DFT results

a-In–Ga–Zn–O with cation ratio In:Ga:Zn = 1:2:1, mean spectrum of 8 random O atoms, defect-free, quenched sample 1, 1 eV broadening, energy scale calibrated to ZnO's measured peak
functional: LAK with a full core hole on r2SCAN geometries
remark: such values missed their lab check; a learned potential made the glass
rising-edge energy at 0.25 Mb in the O K-edge absorption spectrum: 532.05 eV
center of mass of the O K-edge XAS spectrum between 528 and 548 eV: 538.42 eV
energy of the sole O K-edge XANES peak: 535.4 eV

a-SiBCN (8 at.% H, Si<sub>28</sub>B<sub>24</sub>N<sub>54</sub>C<sub>8</sub>H<sub>10</sub> supercell), reaction B-N + H2 → B-H + H-N of one molecule with one B-N bond, at one 1.46 Å bond picked as typical, with the attacked B bonded to 2 N and 1 C, and the leaving N to 2 B and 1 Si at angles of 113° and 137° to the bond
functional: r2SCAN on r2SCAN+rVV10 geometries
remark: not checked against measurements; the glass is a bond-switching model; this glass's gap and easiest reactions may be those of defects
pre-reactive complex energy relative to the separated reactants (free molecule and empty glass): -0.06 eV

Ba-alloyed SrTiO<sub>3</sub> perovskite with 1 Ba on the Sr sublattice per 4 formula units, (111) film at +2% biaxial strain, space group Pm, pseudocubic axes a ≤ b ≤ c, single domain at 0 K and fixed strain
functional: r2SCAN+rVV10 with PBEsol's Born charges and ε∞
remark: this method missed its lab check; for one orientation of the dopants; the cell is polar, so this may be a frozen ferroelectric's response; omits the quantum motion that keeps real SrTiO3 non-polar
effective out-of-plane k value over ±1 MV/cm: 71.3
out-of-plane induced polarization at 1 MV/cm (stiffer sense): 6.03 μC/cm2
ESD (1 MV/cm, field normal to film, stiffer sense): 3.03 J/cm³

first intermediate in the aqueous cleavage of the Ge-Si bond of Ge(SiH3)(OH)2-SiH3 (a cluster model of SiGe) by HF with H3O⁺, 3 further explicit waters, etchant at 1 mol/L, its parts already together, associative path; at this point: adduct
functional: ωB97M-V/SMD//B3LYP-D4
Wiberg bond index (WBI) for the Ge-Si bond to the departing group: 0.94
IAO-derived charge of the germanium center: 0.89 e
IAO charge q(Si) of the leaving atom: 0.43 e
Ge–F Wiberg index for the newly created bond: 0.52

low-cristobalite SiO<sub>2</sub>(101) carrying 4.9 single silanol (≡Si–OH) sites per nm², etch step (*NH)(*O)2SiF + HF(g) → (*NH)(*O)SiF2 + *OH (HF breaking the Si-O back bond; NH in place of one of the site's O neighbours), 1.63 nm² cell
functional: r2SCAN+rVV10
length of the new silicon–fluorine bond in the reaction product: 1.60 Å
length of the new oxygen–hydrogen bond in the reaction product: 0.96 Å

the aqueous cleavage of the Si-H bond of Si(SiH3)(NH2)(OH)-H (a cluster model of silicon with nitrogen) by HF, 3 further explicit waters, etchant at 1 mol/L, associative path
functional: ωB97M-V/C-PCM//B3LYP-D4
remark: this method missed its lab check; the change with temperature is unreliable; probably overstates the barrier, as another protonated group would leave first
log₁₀(k<sub>TST</sub>/s⁻¹) per bond (80 °C, [etchant] = 1 M): -3.0

vacant O site in amorphous Ga–Zn oxide (Ga:Zn = 1:5), 150-atom sample no. 4
functional: HISS + transition-state theory with r2SCAN prefactors
remark: a learned potential made the glass; not checked against measurements; the highest saddle's energy is only estimated
log₁₀ D<sub>q</sub> (cm² s⁻¹), q = +2, at 100 °C: -23.2
log₁₀ D<sub>q</sub> (cm² s⁻¹), q = +2, at 200 °C: -18.4
log₁₀ D<sub>q</sub> (cm² s⁻¹), q = +2, at 300 °C: -15.3
log₁₀ D<sub>q</sub> (cm² s⁻¹), q = +2, at 400 °C: -13.1

gas-phase dissociative electron attachment e⁻ + Ag(dmae) → Ag⁻ + dmae, dmae: 2-dimethylaminoethoxo
functional: B2GP-PLYP-D3(BJ)//ωB97X-D3(BJ)
remark: not checked against measurements
thermodynamic threshold (T = 0 K): 1.14 eV